clean Cu(111) surface, reaction Ru(tmm)(CO)3 → Ru(tmm)(CO)2* + CO* (Ru(tmm)(CO)3 = tricarbonyl(trimethylenemethane)ruthenium) at a full inhibitor layer of 1,3-dimethylimidazol-2-ylidene (bound by IMe → C5H7N2* + ½ H2; 3.4 per nm²), 1.48 nm² supercell, gas pressure 10 Pa by transition-state theory on optB88-vdW//r²SCAN+rVV10 (remark: not checked against measurements; an unconfirmed saddle; with estimated vibrations) → log10 of the net rate per site in s⁻¹, ignoring competing reactions (150 °C) -13.9
amorphous HfO2 with 6.7 OH per nm², reaction O-H* + ZrCl4 → O-ZrCl3* + HCl at a full inhibitor layer of butanethiol (bound by BuSH + OH* → C4H9S* + H2O; 3.3 per nm²), 1.19 nm² cell, gas at 10 Pa by transition-state theory on ωB97M-V//r²SCAN+rVV10 (remark: not checked against measurements; from a constrained structure, not a true saddle; one patch of a glass that a learned potential made; the separated products may be too high; with estimated vibrations) → log10 of the net rate per site in s⁻¹, ignoring competing reactions (150 °C) 2.4, log10 of the net rate per site in s⁻¹, ignoring competing reactions (250 °C) 4.0, log10 of the net rate per site in s⁻¹, ignoring competing reactions (350 °C) 4.1
dried amorphous SiO2, with strained, exposed Si and 1.4 free OH per nm², reaction [C6H5N]H* + Hf(NMe2)4 → [C6H5N]Hf(NMe2)3* + HNMe2 (Hf(NMe2)4 = tetrakis(dimethylamido)hafnium) at a full inhibitor layer of aniline (bound by aniline → C6H6N* + H*; 1.4 per nm²), 1.45 nm² cell, gas at 10 Pa by transition-state theory on ωB97M-V//r²SCAN+rVV10 (remark: not checked against measurements; a higher saddle may lie on the way; an unconfirmed saddle; one patch of a glass that a learned potential made; the slab has a lower form; with estimated vibrations) → log10 of the net rate per site in s⁻¹, ignoring competing reactions (150 °C) -5.6, log10 of the net rate per site in s⁻¹, ignoring competing reactions (250 °C) -2.1, log10 of the net rate per site in s⁻¹, ignoring competing reactions (350 °C) -1.8
clean W(110) surface, reaction [C3H5O]* + HfCl4 → Cl* + [C3H5O]HfCl3 at a full inhibitor layer of acetone (bound by acetone → C3H5O* + ½ H2; 4.7 per nm²), 1.48 nm² supercell, gas pressure 10 Pa by transition-state theory on optB88-vdW//r²SCAN+rVV10 (remark: not checked against measurements; from a constrained structure, not a true saddle; the top may be a constrained point on the way into the layer; with estimated vibrations) → log10 of the net rate per site in s⁻¹, ignoring competing reactions (150 °C) 2.9, log10 of the net rate per site in s⁻¹, ignoring competing reactions (250 °C) 2.1, log10 of the net rate per site in s⁻¹, ignoring competing reactions (350 °C) 1.6
native oxide of Co metal (wurtzite CoO(0001) model, 5.7 bridging OH groups per nm²), reaction [C4H10O3P]* + Ru(tmm)(CO)3 → [C4H10O3P]Ru(tmm)(CO)2* + CO (Ru(tmm)(CO)3 = tricarbonyl(trimethylenemethane)ruthenium) at a full inhibitor layer of butylphosphonic acid (bound by BuPO3H2 → PC4H10O3* + H*; 2.8 per nm²), 1.40 nm² supercell, gas pressure 10 Pa by transition-state theory on rev-vdW-DF2//r²SCAN+rVV10 (remark: not checked against measurements; an unconfirmed saddle; this method nearly closes the oxide's gap; with estimated vibrations) → log10 of the net rate per site in s⁻¹, ignoring competing reactions (150 °C) -17.0, log10 of the net rate per site in s⁻¹, ignoring competing reactions (250 °C) -13.9, log10 of the net rate per site in s⁻¹, ignoring competing reactions (350 °C) -11.7
Ru(0001), with a quarter layer of O in hcp hollows (2×2), reaction MoCl5 → MoCl4* + Cl* at a full inhibitor layer of (dimethylamino)trimethylsilane (bound by SiMe3(NMe2) → SiC3H9* + C2H6N*; 1.1 per nm²), less one molecule per cell,, 1.76 nm² cell, gas at 10 Pa by transition-state theory on rev-vdW-DF2//r²SCAN+rVV10 (remark: not checked against measurements; an unconfirmed saddle; other bonds change too; the product can fall back, so it assumes a further step that takes 1 s; with estimated vibrations) → log10 of the net rate per site in s⁻¹, ignoring competing reactions (250 °C) 2.7, log10 of the net rate per site in s⁻¹, ignoring competing reactions (400 °C) 2.2, log10 of the net rate per site in s⁻¹, ignoring competing reactions (550 °C) 2.0
(0001)-oriented β-Si3N4 surface exposing 6.0 Si-H sites/nm² and 6.0 NH sites/nm², reaction Si-H* + Hf(NMe2)4 → Si-NMe2* + HfH(NMe2)3 (Hf(NMe2)4 = tetrakis(dimethylamido)hafnium), 1.50 nm² supercell, gas pressure 10 Pa by transition-state theory on HSE06-D3(BJ)//r²SCAN+rVV10 (remark: r2SCAN+rVV10 missed its lab check on sticking probabilities; with estimated vibrations) → log10 of the net rate per site in s⁻¹, ignoring competing reactions (150 °C) -11.9, log10 of the net rate per site in s⁻¹, ignoring competing reactions (250 °C) -11.0, log10 of the net rate per site in s⁻¹, ignoring competing reactions (350 °C) -10.3, log10 of the net rate per site in s⁻¹, ignoring competing reactions (450 °C) -9.9
clean TiN(100) surface, reaction [C2H5S]* + MoCl5 → Cl* + [C2H5S]MoCl4* at a full inhibitor layer of diethyl sulfide (bound by Et2S → C2H5S* + C2H5*; 2.2 per nm²), 1.78 nm² supercell, gas pressure 10 Pa by transition-state theory on r²SCAN+rVV10 (remark: not checked against measurements; from a constrained structure, not a true saddle; in the adsorbed product the ligand only bridges to the surface; no saddle was found; other bonds change too; the product can fall back, so it assumes a further step that takes 1 s; the separated products may be too high; with estimated vibrations) → log10 of the net rate per site in s⁻¹, ignoring competing reactions (250 °C) -1.7, log10 of the net rate per site in s⁻¹, ignoring competing reactions (400 °C) -1.3, log10 of the net rate per site in s⁻¹, ignoring competing reactions (550 °C) -1.1